Simulation summary

DFT-r2SCAN gives the (001) surface plane of Ti3Se4 (C2/m) (terminated by a half layer of Se, with a half layer of Ti, a half layer of Se and Ti beneath) a surface energy γ of 0.8 J/m².

DFT-r2SCAN gives the (110) surface plane of lithium tetrafluoroantimonate(III) (P213) (SbF-terminated, with F beneath) a surface energy γ of 0.4 J/m².

r2SCAN+rVV10 predicts that the (100) surface plane of C7H9BrCuN (C2/c) (terminated by 2 H, with 2 H and 2 C beneath) has a surface energy γ of 0.1 J/m².

DFT-r2SCAN gives the (100) surface plane of Al2PtY (Cmcm) (Al2PtY-terminated, with Al2PtY beneath) a surface energy γ of 1.7 J/m².

DFT-r2SCAN gives the (110) surface of TmVO4 (I41/amd) (ending in 2 O over TmV) a surface energy γ of 1.0 J/m².

r2SCAN+U+rVV10 gives the (100) surface plane of PdMnO4 (C2/m) (terminated by 2 O, with MnPd beneath) a surface energy γ of 0.2 J/m².

DFT-r2SCAN predicts that the (010) surface of La2PtCu (Pmc21) (ending in LaCu over LaPt) has a surface energy γ of 1.0 J/m².

DFT-r2SCAN gives the (101) surface plane of In4PtRh (P4/mmm) (terminated by 2 In, with RhPt beneath) a surface energy γ of 0.9 J/m².

DFT-r2SCAN predicts that the (0001) surface of Mg4Pd3Au (R-3m) (ending in half a plane of Au over Mg) has a surface energy γ of 1.2 J/m².

DFT-r2SCAN gives the (001) surface of La3Pt4Ga2 (C2/m) (ending in Pt over Ga) a surface energy γ of 0.9 J/m².

r2SCAN+rVV10 gives the (10-11) surface plane of CaBa2Te3 (P-3m1) (terminated by a half layer of Te, with Ba, Te and Ca beneath) a surface energy γ of 0.6 J/m².

r2SCAN+U gives the (100) surface of SrCrF4 (I4/mcm) (ending in 2 F over SrCr) a surface energy γ of 0.6 J/m².